Relaxed structures from a DFT study of the gas-phase reaction Mo(CO)5 + HOSiH2OSiH2OH → MoH(OSiH2OSiH2OH)(CO)5; second reactant: a molecular model of a pair of neighbouring silanols, surface modeled: silica

They can include metastable forms and fragments. Learned potentials proposed many of the starting structures.

A free molecule (5 C, 6 H, 1 Mo, 8 O and 2 Si atoms, singlet), relaxed in ωB97X-D3(BJ):
22
pbc="F F F"
Mo -1.427 0.043 -0.162
C -3.311 -0.532 -0.146
O -4.419 -0.853 -0.151
C -0.376 -1.747 -0.34
O 0.158 -2.742 -0.442
C -0.895 0.389 1.854
O -0.627 0.595 2.933
C -1.669 -0.164 -2.226
O -1.795 -0.287 -3.346
C -2.261 1.973 -0.029
O -2.685 3.02 0.047
H -2.183 -1.147 0.805
O 0.275 1.157 -0.619
Si 1.615 0.79 -1.414
H 1.368 -0.253 -2.457
H 2.222 1.99 -2.043
O 2.753 0.142 -0.4
Si 2.814 0 1.22
H 4.21 -0.349 1.579
H 2.358 1.238 1.889
O 1.792 -1.177 1.78
H 2.083 -2.088 1.666
